{"formula": "SnCdZn2O4", "sg": "P3m1", "xc": "MACE-MPA-0 (machine-learned potential)", "ΔE_f [eV per atom]": -1.29}